Computed values

LAK ΔSCF on r²SCAN geometries gives a Zn atom (with a share of the trapped electrons; neighbours O at 1.96, 1.99 and 2.11 Å; nearest metal Ga at 2.46 Å; 3.58 Å from the defect) at interstitial H (charge -1; as a hydroxyl; nearest metals In at 2.6 Å, Zn at 2.6 Å, Ga at 2.7 Å, In at 2.7 Å and In at 2.7 Å) in InGaZnO4 in the amorphous state (remark: not checked against measurements; a learned potential made the glass; metals trap two of the electrons, and in HSE06 such forms are almost never as stable as charge +1; without the cell's charged background, about 0.2 eV higher per unit of positive charge) a Zn 2p chemical shift in binding energy, referenced to the average of all Zn sites in the defect-free film of 0.05 eV.